Calculations on orthorhombic As1 Ca3 Sb1 (#25) (under biaxial strain of +2% in the (001) plane, other dimensions fixed) with RPBE (remark: doubtful) yield a CBM effective mass of 0.31 m0. Calculations on rutile TiO2 (P42/mnm) (-1.2% biaxial strain in the (001) plane) with PBE yield a strain energy of 3.390 meV/atom and a ⟨σ∥⟩ (tension positive) of -4.201 GPa. Calculations on rhombohedral Ge1 S2 Sb2 Te2 (#160) with rVV10 yield an a-axis length of 4.146 angstrom, a lattice parameter c of 39.41 angstrom, a crystal density of 5.394 g cm⁻³ and an average nearest-neighbor distance ⟨dNN⟩ of 2.852 angstrom. Calculations on trigonal Br1 Cl1 Cu2 (#156) with optB88-vdW (remark: without LO-TO splitting) yield a maximum zone-center phonon frequency (no LO-TO splitting) of 229 cm^-1.